Computed values

formula  case  functional  remark  +2/+1 CTL with respect to the VBM of Si [eV]  +2/0 CTL with respect to the VBM of Si [eV]
an O vacancy near the interface of SiO2 on Si(110)  0.2 Å into the amorphous SiO2 from interface 1, at a site bonded to 2 Si  TASK  one site in one model; one charge is only metastable; not converged with the cell's size; the same calculation in HSE06 missed its lab check  -0.36  -1.24